Calculated properties

- Y4Fe3Ga16 [#123]: DFT-r2SCAN mean Bader basin volume (Y) 15.2 Å³, mean Bader basin volume (Fe) 14.0 Å³, mean Bader basin volume (Ga) 18.8 Å³
- YGa3 [#194]: DFT-r2SCAN mean Bader basin volume (Y) 16.2 Å³, mean Bader basin volume (Ga) 20.2 Å³
- Tl2PtI5 [Fmmm]: r²SCAN+rVV10 mean Bader basin volume (Tl) 32.2 Å³, mean Bader basin volume (Pt) 19.6 Å³, mean Bader basin volume (I) 44.7 Å³
- MnPdAuIn [F-43m]: DFT-r2SCAN mean Bader basin volume (Mn) 11.9 Å³, mean Bader basin volume (Pd) 18.9 Å³, mean Bader basin volume (Au) 21.6 Å³, mean Bader basin volume (In) 15.8 Å³
- CaMg3Bi3 [R-3]: r²SCAN+rVV10 mean Bader basin volume (Ca) 15.4 Å³, mean Bader basin volume (Mg) 8.5 Å³, mean Bader basin volume (Bi) 58.8 Å³
- VCrMn2 [#225]: DFT-r2SCAN mean Bader basin volume (V) 12.1 Å³, mean Bader basin volume (Cr) 13.6 Å³, mean Bader basin volume (Mn) 14.8 Å³
- BaPdZnIn [R3m]: DFT-r2SCAN mean Bader basin volume (Ba) 31.2 Å³, mean Bader basin volume (Pd) 26.5 Å³, mean Bader basin volume (Zn) 19.4 Å³, mean Bader basin volume (In) 30.6 Å³
- Cu2HgSnTeSe3 [Cm]: r²SCAN+rVV10 mean Bader basin volume (Cu) 15.8 Å³, mean Bader basin volume (Hg) 26.9 Å³, mean Bader basin volume (Sn) 23.2 Å³, mean Bader basin volume (Te) 35.4 Å³, mean Bader basin volume (Se) 29.2 Å³
- CsTlHfCl6 [#163]: r²SCAN+rVV10 mean Bader basin volume (Cs) 38.6 Å³, mean Bader basin volume (Tl) 33.9 Å³, mean Bader basin volume (Hf) 11.5 Å³, mean Bader basin volume (Cl) 34.4 Å³
- NiCuAl [#194]: DFT-r2SCAN mean Bader basin volume (Ni) 16.4 Å³, mean Bader basin volume (Cu) 12.7 Å³, mean Bader basin volume (Al) 6.3 Å³
- YMg5Pt [#63]: DFT-r2SCAN mean Bader basin volume (Y) 18.4 Å³, mean Bader basin volume (Mg) 17.2 Å³, mean Bader basin volume (Pt) 49.3 Å³
- YAlTe3 [#40]: r²SCAN+rVV10 mean Bader basin volume (Y) 16.4 Å³, mean Bader basin volume (Al) 8.8 Å³, mean Bader basin volume (Te) 49.8 Å³
- Ba6Au5Ge [#65]: DFT-r2SCAN mean Bader basin volume (Ba) 27.6 Å³, mean Bader basin volume (Au) 36.3 Å³, mean Bader basin volume (Ge) 37.9 Å³
- Ca2CoPtO6 [P-1]: r²SCAN+U mean Bader basin volume (Ca) 11.5 Å³, mean Bader basin volume (Co) 7.4 Å³, mean Bader basin volume (Pt) 11.6 Å³, mean Bader basin volume (O) 12.0 Å³
- V12Al3C8 [#193]: DFT-r2SCAN mean Bader basin volume (V) 9.5 Å³, mean Bader basin volume (Al) 16.6 Å³, mean Bader basin volume (C) 10.6 Å³
- anti-K2NiF4-type Ba4Bi2O: r²SCAN+rVV10 mean Bader basin volume (Ba) 29.8 Å³, mean Bader basin volume (Bi) 60.8 Å³, mean Bader basin volume (O) 17.5 Å³
- Sc2ZrRu3Ge3 [Amm2]: DFT-r2SCAN mean Bader basin volume (Sc) 10.4 Å³, mean Bader basin volume (Zr) 13.3 Å³, mean Bader basin volume (Ru) 19.6 Å³, mean Bader basin volume (Ge) 17.9 Å³
- GaSiTe3 [#162]: r²SCAN+rVV10 mean Bader basin volume (Ga) 15.7 Å³, mean Bader basin volume (Si) 16.2 Å³, mean Bader basin volume (Te) 38.1 Å³
- MgIrIn [Fddd]: DFT-r2SCAN mean Bader basin volume (Mg) 7.3 Å³, mean Bader basin volume (Ir) 29.8 Å³, mean Bader basin volume (In) 21.1 Å³
- CsSb(SO4)F2 [#33]: DFT-r2SCAN mean Bader basin volume (Cs) 34.5 Å³, mean Bader basin volume (Sb) 19.8 Å³, mean Bader basin volume (S) 3.6 Å³, mean Bader basin volume (O) 16.6 Å³, mean Bader basin volume (F) 15.7 Å³
- YAgOTe [#129]: DFT-r2SCAN mean Bader basin volume (Ag) 19.0 Å³, mean Bader basin volume (Y) 14.2 Å³, mean Bader basin volume (O) 13.5 Å³, mean Bader basin volume (Te) 35.0 Å³
- Sc2RhPtGa4 [#38]: DFT-r2SCAN mean Bader basin volume (Sc) 11.4 Å³, mean Bader basin volume (Rh) 21.5 Å³, mean Bader basin volume (Pt) 24.1 Å³, mean Bader basin volume (Ga) 16.3 Å³
- CuAsTe [#62]: DFT-r2SCAN mean Bader basin volume (Cu) 16.4 Å³, mean Bader basin volume (As) 24.5 Å³, mean Bader basin volume (Te) 33.2 Å³
- Ca2CuPo4O10Cl2 [#2]: r²SCAN+U mean Bader basin volume (Ca) 12.2 Å³, mean Bader basin volume (Cu) 10.0 Å³, mean Bader basin volume (Po) 20.0 Å³, mean Bader basin volume (Cl) 30.9 Å³, mean Bader basin volume (O) 15.5 Å³